DFT results

r2SCAN ΔSCF on r2SCAN+rVV10 geometries run on Si(100)-(2×1) with the dangling bond of every dimer atom saturated by one Cl, S atom (in O2S; bonded to 2 O, and to Si of the surface) of reacted SO2 (inserted into a surface Si-Si bond), coverage 0.85 × 10¹⁴ cm⁻² (remark: not checked against measurements; other products may be lower) finished: S 2p3/2 initial-state shift vs. S bound to 2 O in SO2(g) = -0.35 eV
r2SCAN ΔSCF on r2SCAN+rVV10 geometries run on clean TiN(100), S atom (in F2S, which has no bond to the surface; bonded to 2 F) of reacted SF6 (split into F2S (with no bond to the surface) and 4 × F (on Ti)), coverage 0.86 × 10¹⁴ cm⁻² (remark: not checked against measurements; other products may be lower) finished: S 2p3/2 BE shift due to initial-state effects, relative to S with bonds to 6 F in SF6 vapor, with the adsorbate-free surface's WF added = -9.84 eV